Computed values

Task: estimate the LAK on r²SCAN geometries result for an O atom (bonded to 2 Ga; 3.76 Å from the defect) at interstitial H (charge +1; as a hydroxyl; nearest metals In at 2.6 Å, In at 2.7 Å, Zn at 2.8 Å, Zn at 3.0 Å and In at 3.1 Å) in low-density amorphous InGaZnO4 (5.53 g/cm³) (remark: such values missed their lab check; a learned potential made the glass).
Answer: ¹⁷O C_Q 4.54 MHz